Computed values

* TlMgF3 (space group Fd-3m, cubic): r2SCAN meta-GGA average volume per atom 15.0 Å³/atom
* CuIn3Se5 (space group P1, triclinic): an optimally tuned hybrid with spin-orbit coupling theoretical bandgap 1.36 eV [measured: CuIn3Se5 (phase not stated): band gap = 1.21 eV (ordered vacancy compound, depends on preparation)]
* Ca2ScAlO5 (space group Pnma), (001) surface: G0W0 from r2SCAN, with the vacuum from r2SCAN (remark: about 0.3 eV less on a face of like energy) IP (G0W0, most stable surface) 7.37 eV, depth of the G0W0 conduction band minimum below the vacuum level at the most stable surface 1.42 eV
* MgAl2Te4 (space group R-3m): r2SCAN+rVV10 interlayer slip barrier per unit area 1.47 meV Å⁻², energy barrier for interlayer sliding at the more resistant gap if two exist 1.47 meV Å⁻²
* CaY2Rh2GeSi2 (space group Cmcm, orthorhombic): r2SCAN meta-GGA calculated density 5.84 g/cc, energy relative to the most stable decomposition products 47 meV atom⁻¹, cohesive energy of the solid 5.31 eV per atom, electronic DOS g(E_F) 0.50 per eV per atom
* Ba16CuAl6NbSb8S40 (space group P1, triclinic): HSEsol formation enthalpy -1.52 eV per atom
* In2Zr6C3Se6 (space group P63/m, hexagonal): r2SCAN meta-GGA formation enthalpy -1.15 eV per atom
* Ca3InAs3(010) surface (space group Pnma, orthorhombic): r2SCAN meta-GGA (remark: on (010), nearest to As and Ca) dissociative adsorption barrier of gas-phase H2 (r2SCAN) 0.24 eV, ΔE‡_diss(H2*, r²SCAN) 0.36 eV, transition-state energy E_TS for dissociative adsorption of H2 (r²SCAN) 0.24 eV, DFT-r2SCAN energy of side-by-side H2 dissociation products 0.02 eV
* HfTaSe4 (space group P21/m, monoclinic): r2SCAN+rVV10 formation enthalpy -1.21 eV per atom
* ScTi5N4(011) surface (space group Pmmm, orthorhombic): r2SCAN meta-GGA WF 3.66 eV
* Ba2ThZrO6 (space group P21/c, monoclinic): r2SCAN meta-GGA theoretical smallest direct gap 4.48 eV
* Mg9Sb2Te6 (space group P-3m1, trigonal): HSE06 hybrid DFT theoretical smallest direct gap 1.86 eV